r2SCAN+rVV10 gives MoO2Cl2 adsorbed on a full inhibitor layer of 2,2,6,6-tetramethyl-3,5-heptanedione (enol) (bound by Hthd + OH* → C11H19O2* + H2O; 1.4 per nm²), less one molecule per cell, on amorphous SiO2 surface bearing 4.1 OH groups per nm² (1.45 nm² periodic slab model) (remark: one patch of a glass that a learned potential made; the slab has a lower form) a shortest molybdenum–oxygen distance, from the molecule to the surface of 2.35 Å, a vertical distance of the precursor's Mo above the undisturbed layer's highest heavy atom of -0.9 Å and a Bader net charge of the adsorbate of -0.06 e.
r2SCAN+rVV10 gives MoCl5 adsorbed on a full inhibitor layer of (dimethylamino)trimethylsilane (bound by SiMe3(NMe2) + H* → SiC3H9* + C2H7N; 2.7 per nm²), less one molecule per cell, on a-WO3 with 4.1 OH/nm² (W native oxide model) (1.46 nm² periodic slab model) (remark: one patch of a glass that a learned potential made) a shortest molybdenum–oxygen distance, from the molecule to the surface of 2.28 Å, a vertical distance of the precursor's Mo above the undisturbed layer's highest heavy atom of 0.2 Å and a Bader net charge of the adsorbate of -0.07 e.
r2SCAN+rVV10 gives MoO2Br2 adsorbed on β-Si3N4(0001) slab carrying 6.0 OH and 6.0 NH surface groups per nm² (1.50 nm² periodic slab model) (remark: the slab has a lower form) a shortest molybdenum–oxygen distance, from the molecule to the surface of 2.24 Å, a shortest oxygen–hydrogen distance, from the molecule to the surface of 1.86 Å and a Bader net charge of the adsorbate of -0.08 e.
r2SCAN+rVV10 predicts that MoF6 adsorbed on model of the native oxide film on cobalt, wurtzite CoO(0001) with bridging OH at a surface density of 5.7 nm⁻² (1.40 nm² periodic slab model) (remark: includes a rearrangement of the surface) has a shortest molybdenum–oxygen distance, from the molecule to the surface of 1.75 Å, a shortest fluorine–cobalt distance, from the molecule to the surface of 1.94 Å, a shortest fluorine–hydrogen distance, from the molecule to the surface of 1.62 Å, a max. Δd/d_0 of the molecule's Mo-F bonds on adsorption of 16 % and a Bader net charge of the adsorbate of -0.84 e.